Calculated properties

compound, case, functional, remark, result
"hydroxylated α-cristobalite SiO2(101) (single silanols, 4.9 OH/nm²)", "band of the Si-O stretch of OH bonded to Si (mixed with the bend of OH bonded to Si; motion of the slab's own bonds; the lower in wavenumber of 2 such; 2 modes per cell) at the reacting site before the step O-SiMe3* + SiH(NMe2)3 → O-SiH(NMe2)2* + SiMe3(NMe2) (earlier: SiMe3(NMe2) binds at O-H and loses NMe2 as HNMe2), 1.6 nm² surface cell", GGA-PBEsol, not checked against measurements, IR intensity per cell from the dynamic dipole normal to the surface 160 km/mol
Si(110) surface with all other sites capped by H, "band of the umbrella of CH3 bonded to Ga (2 modes per cell) at the reacting site after the step Ga(CH3)3(g) → Ga(CH3)2* + CH3* (at two bonded surface atoms (bare Si and bare Si)), 1.3 nm² surface cell", rev-vdW-DF2, not checked against measurements; the product may have lower forms, IR intensity per cell from the dynamic dipole normal to the surface 1.1 km/mol
uncovered InP(110), "band of the antisymmetric N-C stretch of CH3 bonded to N (one mode per cell) at the reacting site after the step SiMe3(NMe2) → SiMe3* + NMe2*, 1.5 nm² surface cell", r2SCAN+rVV10, not checked against measurements; the product may have lower forms, IR intensity per cell from the dynamic dipole normal to the surface 0.8 km/mol
Ge(100)-2×1 saturated with one OH and one H per dimer (OH groups aligned on one side of the row), "band of the torsion of CH3 bonded to C (mixed with the skeletal bend at N bonded to two C and Hf; skeletal bend at Hf bonded to three N and O; one mode per cell) at the reacting site after the step O-H* + Hf(NEtMe)4 → O-Hf(NEtMe)3* + HNEtMe, 1.3 nm² surface cell", GGA-PBEsol, "not checked against measurements; the product may have lower forms; rough, from few k-points", in-plane infrared intensity Ix + Iy per cell 38 km/mol
hydroxylated α-Al2O3(0001) (15.3 bridging OH/nm²), "band of the scissor of CH2 bonded to C and Si (one mode per cell) at the reacting site after the step O-H* + Si(nPr)Cl3 → O-Si(nPr)Cl2* + HCl, 1.4 nm² surface cell", GGA-PBEsol, "not checked against measurements; the product may have lower forms; rough, from few k-points", in-plane infrared intensity Ix + Iy per cell 2.6 km/mol
β-Si3N4(10-10) with surface densities of 4.5 nm⁻² for NH2 and 4.5 nm⁻² for NH, "band of the antisymmetric N-H stretch of weakly hydrogen-bonded NH2 bonded to Si (one mode per cell) at the reacting site after the step N-H* + HfCl4 → N-HfCl3* + HCl, 1.3 nm² surface cell", GGA-PBEsol, not checked against measurements; the product may have lower forms, IR intensity per cell from the dynamic dipole normal to the surface 0.0 km/mol
(-111) facet of monoclinic HfO2 hydroxylated to 2.3 terminal and 2.3 bridging OH sites per nm², "band of the antisymmetric Hf-O stretch of O bonded to three Hf and Ti (mixed with the Hf-O stretch of O bonded to Hf and Ti; Ti-O stretch of O bonded to three Hf and Ti; one mode per cell) at the reacting site after the step O-H* + TiCl4 → O-TiCl3* + HCl, 1.3 nm² surface cell", rev-vdW-DF2, "not checked against measurements; the product may have lower forms; less sure, as it couples to atoms that were held", IR intensity per cell from the dynamic dipole normal to the surface 0.2 km/mol
uncovered InAs(110), "band of the C-H stretch of CH3 bonded to N (the lower in wavenumber of 2 such; one mode per cell) at the reacting site after the step SiMe3(NMe2) → SiMe3* + NMe2*, 1.6 nm² surface cell", GGA-PBEsol, "not checked against measurements; the product may have lower forms; rough, from few k-points", in-plane infrared intensity Ix + Iy per cell 260 km/mol
amorphous InGaZnO4 with 6.9 OH/nm², "band of the bend of OH bonded to Ga and In (the higher in wavenumber of 2 such; one mode per cell) at the reacting site after the step O-Si(SiCl3)Cl2* + H2O → O-Si(SiCl3)Cl(OH)* + HCl (earlier: Si2Cl6 binds at O-H and loses Cl as HCl; SiCl3 = trichlorosilyl), 1.2 nm² surface cell", GGA-PBEsol, "not checked against measurements; one small patch, and a learned potential made the glass; another conformer than in r2SCAN+rVV10; the product may have lower forms; rough, from few k-points", in-plane infrared intensity Ix + Iy per cell 120 km/mol
clean (111) surface of iridium, "band of the symmetric Mo-F stretch of F bonded to Mo (one mode per cell) at the reacting site after the step MoF6 → MoF5* + F*, 1.0 nm² surface cell", r2SCAN+rVV10, not checked against measurements; the product may have lower forms, IR intensity per cell from the dynamic dipole normal to the surface 87 km/mol
bare Ru(0001), "band of the skeletal bend at C bonded to O, two Ru and W (mixed with the skeletal bend at Ru bonded to C, O and 9 Ru; the 3rd highest in wavenumber of 3 such; one mode per cell) at the reacting site before the step W(CO)5* → W(CO)4* + CO* (earlier: W(CO)6 dissociates at its bond to CO), 1.0 nm² cell", GGA-PBEsol, not checked against measurements, IR intensity per cell from the dynamic dipole normal to the surface 1.9 km/mol
clean (110) surface of molybdenum, "band of the bend of CH bonded to two C and Mo (mixed with the bend of CH bonded to two C and two Mo; C-C stretch of CH bonded to two C and Mo; the 4th highest in wavenumber of 6 such; one mode per cell) at the reacting site after the step aniline → NHPh* + H* (aniline dissociates at a bond to H), 1.1 nm² surface cell", GGA-PBEsol, not checked against measurements; the product may have lower forms, IR intensity per cell from the dynamic dipole normal to the surface 0.3 km/mol
clean (111) surface of rhodium, "band of the rock of CH3 bonded to O (2 modes per cell) at the reacting site before the step OMe* + H* → MeOH (earlier: MeOH dissociates at a bond to H), 1.0 nm² surface cell", r2SCAN+rVV10, not checked against measurements, IR intensity per cell from the dynamic dipole normal to the surface 0.1 km/mol
4H-SiC(11-20) slab with H atoms on the remaining surface sites, "band of the Si-H stretch of SiH bonded to three C (the higher in wavenumber of 2 such; 2 modes per cell) beside the reacting site before the step SiH4(g) → SiH3* + H* (at two bonded surface atoms (bare Si and bare C)), 1.1 nm² surface cell", GGA-PBEsol, "not checked against measurements; rough, from few k-points", in-plane infrared intensity Ix + Iy per cell 140 km/mol
clean (110) surface of tungsten, "band of the W-O stretch of O bonded to Mo and three W (mixed with the antisymmetric W-O stretch of O bonded to Mo and three W; antisymmetric Mo-O stretch of O bonded to Mo and three W; the 3rd highest in wavenumber of 3 such; one mode per cell) at the reacting site after the step MoO2Cl* → MoO2* + Cl* (earlier: MoO2Cl2 dissociates at its bond to Cl), 1.1 nm² surface cell", rev-vdW-DF2, "not checked against measurements; other bonds also changed, which the equation doesn't show; the product may have lower forms", IR intensity per cell from the dynamic dipole normal to the surface 0.0 km/mol
"hydroxylated hexagonal La2O3(0001), with 10.0 OH per nm²", "band of the O-H stretch of OH bonded to three La (7 modes per cell), 1.2 nm² cell", GGA-PBEsol, not checked against measurements; one of several forms of this termination, IR intensity per cell from the dynamic dipole normal to the surface 50 km/mol